Simulation summary

formula  system  theory  remark  transition-state level, with the zero of energy at the separated reactants [eV]  activation barrier relative to the adsorbed state [eV]
a-SiO2 with a surface OH coverage of 4.1 per nm²  reaction O-H* + Hf(NMe2)4 → O-Hf(NMe2)3* + HNMe2 (Hf(NMe2)4 = tetrakis(dimethylamido)hafnium) at a full inhibitor layer of 2,2,6,6-tetramethyl-3,5-heptanedione (enol) (bound by Hthd + OH* → C11H19O2* + H2O; 1.4 per nm²), supercell area of 1.45 nm²  optB88-vdW//r²SCAN+rVV10  not checked against measurements; from a constrained structure, not a true saddle; one patch of a glass that a learned potential made; the reference layer relaxed to a lower form; the slab has a lower form  0.04  1.20